Formula & Space group & Case & Functional & Remark & Result \\
\hline
diamond-cubic Ge & - & vacancy–fluorine complex (V$_{Ge}$–F$_{i}$), lowest formation energy configuration for each q & HSE06 hybrid DFT & the spin is unsure; it may have changed its form & change in defect formation energy at -2% biaxial strain in the (001) plane, most favorable orientation, charge state -1, Fermi level at the VBM -264 meV; change in defect formation energy at +2% biaxial strain in the (001) plane, most favorable orientation, charge state -1, Fermi level at the VBM -255 meV \\
cubic AlAs & - & vacancy–hydrogen complex (V$_{Al}$–H$_{i}$), lowest formation energy configuration for each q & HSE06 hybrid DFT & it may have changed its form; not checked against measurements & change in defect formation energy at -2% biaxial strain in the (001) plane, most favorable orientation, charge state -1, Fermi level at the VBM -209 meV \\
beta-CSi & - & oxygen–vacancy complex (OC–VSi), lowest formation energy configuration for each q & HSE06 hybrid DFT & a charge isn't stable at this strain; not checked against measurements & change in defect formation energy at -2% biaxial strain in the (001) plane, most favorable orientation, charge state -1, Fermi level at the VBM -239 meV; change in defect formation energy at +2% biaxial strain in the (001) plane, most favorable orientation, charge state -1, Fermi level at the VBM -257 meV; change in defect formation energy at +1% strain under uniaxial stress along [110] for charge state -1, most favorable orientation, Fermi level at the VBM -63 meV \\
diamond cubic Si & Fd-3m & N on Si's site next to S on Si's site, in its lowest form at each charge & HSE06 hybrid DFT & a charge isn't stable at this strain & E$_{f}$(ε) − E$_{f}$(0) for charge state q = 0, biaxial strain ε = -2% in the (001) plane, most favorable orientation -432 meV; E$_{f}$(ε) − E$_{f}$(0) for charge state q = 0, biaxial strain ε = +2% in the (001) plane, most favorable orientation 247 meV \\